First-principles data

## hydroxylated wurtzite ZnO(0001), with 5.6 bridging OH per nm², surface Zn atom (bonded to 4 O; 1.4 Å below the adsorbate-free surface's top heavy atom) beside the adsorbed product of the step OH* + NH3 → NH2* + H2O, coverage 0.92 per nm²
r²SCAN ΔSCF on r²SCAN+rVV10 geometries results
remark: the slab has an unscreened polarization field; the product may have lower forms
relaxation contribution to the Zn 2p3/2 chemical shift with respect to the substrate peak: 0.19 eV